Calculated properties

Al₄AuRu₃ (Pmmm) by r²SCAN => abs. cross section per particle volume (small sphere in water, 400–700 nm) 15 μm²/μm³, abs. cross section per particle volume (small sphere in water, 700–1350 nm) 8.6 μm²/μm³
BeAgPO₄ (I4̄) by r²SCAN => Ag 4d PDOS per atom integrated over occupied states 9.9, centre of gravity of the occupied Ag 4d states with respect to the top of the valence band -1.23 eV, P 3p PDOS per atom integrated over occupied states 1.1, centre of gravity of the occupied P 3p states with respect to the top of the valence band -6.42 eV, O 2p PDOS per atom integrated over occupied states 5.0, centre of gravity of the occupied O 2p states with respect to the top of the valence band -3.98 eV
ScF₃ (R3̄c) by r²SCAN => DOS effective mass md* of the conduction band 8.1 m₀, 300 K effective density of conduction-band states NC 5.8e+20 cm⁻³, ΔE to next CB 0.00 eV, hole effective mass mh* 4.9 m₀, hole density-of-states effective mass 17 m₀, effective density of states in the valence band at 300 K 1.7e+21 cm⁻³
PtBa₃LiO₆ (R3̄c) by r²SCAN => computed band gap with SOC 0.00 eV
Sr3Fe2VO9 (P-3m1) by r2SCAN+U => magnetization M 0.00 Bohr magnetons per atom
Zr2FePdCu2In2 (P-4m2) by r²SCAN => magnetization M 0.00 Bohr magnetons per atom
NbCu₂KSe₄ (Ama2) by r2SCAN+rVV10 shifted to the HSE06 gap => n∞ 2.56, high-frequency dielectric constant ε∞ 6.58, index of refraction at 589 nm 2.88, long-wavelength refractive-index anisotropy 0.099, optical birefringence at 589 nm 0.117, threshold energy for direct absorption of 1 per micrometer 2.45 eV
WSrNa₂F₈ (Pmmm) by HSE06 => computed min. direct gap 3.12 eV
C₅H₁₂Br₃Cu₂N (P1̄) by r2SCAN+rVV10 => C 2p PDOS per atom integrated over occupied states 2.9, centre of gravity of the occupied C 2p states with respect to the top of the valence band -6.06 eV, Br 4p PDOS per atom integrated over occupied states 5.6, centre of gravity of the occupied Br 4p states with respect to the top of the valence band -3.47 eV
Nb₄PdS₈ (P6₃/mmc) by r²SCAN => formation energy per atom -1.17 eV atom⁻¹
PaTlSe₃ (R3̄) by HSE06 => computed bandgap energy 1.40 eV
IrAuS₄ (P2/m) by HSE06 => computed bandgap energy 1.13 eV